Computed values

Q: What does harmonic transition-state theory on optB88-vdW//rev-vdW-DF2 give for the reaction C2H4* + O* → CH2CH* + OH* on the Mo(110) surface (remark: the same calculation in rev-vdW-DF2 missed its lab check on barriers)?
A: The 200 °C forward rate constant per site at unit coverages, log10(k/s⁻¹) is -1.6, the 300 °C forward rate constant per site at unit coverages, log10(k/s⁻¹) is 1.0, the 400 °C forward rate constant per site at unit coverages, log10(k/s⁻¹) is 2.8 and the log10(k_rev/s⁻¹) at 300 °C, per site at unit coverages is 6.5.

Task: estimate the harmonic transition-state theory on optB88-vdW//rev-vdW-DF2 result for the reaction (MeCp)* + O* → cyclo[C(CH2)CHCHCHCH]* + OH* on Ru(0001) (remark: the same calculation in rev-vdW-DF2 missed its lab check on barriers).
Answer: 200 °C forward rate constant per site at unit coverages, log10(k/s⁻¹) -0.1, 300 °C forward rate constant per site at unit coverages, log10(k/s⁻¹) 2.1, 400 °C forward rate constant per site at unit coverages, log10(k/s⁻¹) 3.7 and log10(k_rev/s⁻¹) at 300 °C, per site at unit coverages 3.8

Task: estimate the harmonic transition-state theory on RPBE//rev-vdW-DF2 result for the reaction CH2CHCCH2* → CH2CHCCH* + H* on Rh(211).
Answer: log10 k_fwd (s⁻¹) at 200 °C 9.8, log10 k_fwd (s⁻¹) at 300 °C 10.4, log10 k_fwd (s⁻¹) at 400 °C 10.8 and log10(k_rev/s⁻¹) at 300 °C, per site at unit coverages 5.6